Computed values

trigonal Se in P3121 was studied in r²SCAN+D3(BJ), where its cell length c equals 5.021 Å, its ρ_calc equals 4.854 g/cm3, its average nearest-neighbor distance equals 2.384 Å, its minimum first-shell distance around Se equals 2.384 Å and its distance from selenium to the furthest atom in its first coordination sphere equals 2.384 Å. Experimentally, it has a = 4.364, c = 4.959 Å (grey, hexagonal (A8), 293 K) and a density of 4.8 g/cm³ (grey, 298 K). Within DFT-r2SCAN, Pt2Si in I4/mmm (+1.2% biaxial strain in the (100) plane) is found to have a cell length c of 6.036 Å, a ρ_calc of 14.84 g/cm3, an average nearest-neighbor distance of 2.466 Å, a minimum first-shell distance around Si of 2.466 Å, a distance from silicon to the furthest atom in its first coordination sphere of 2.496 Å and a strain along the (100) plane normal of -1.397 %. As measured, unstrained Pt2Si (α, ZrH2 type, I4/mmm) has a = 3.933, c = 5.91 Å (at 34 at.% Si) and a density of 15.196 g/cm³ (at 34 at.% Si, X-ray density). Within DFT-PBEsol, InCu3O2 in R-3m (remark: doubtful) is found to have a cell length c of 9.730 Å, a minimum first-shell distance around O of 1.832 Å and a distance from oxygen to the furthest atom in its first coordination sphere of 1.832 Å. Within DFT-HSE06, NaLiTeO4 in I-4 (+0.8% uniaxial deformation along [110]) is found to have a cell length c of 8.054 Å, a ρ_calc of 3.173 g/cm3, an average nearest-neighbor distance of 1.915 Å, a minimum first-shell distance around Te of 1.811 Å, a distance from tellurium to the furthest atom in its first coordination sphere of 1.811 Å and an avg. transverse strain εT of -0.334 %.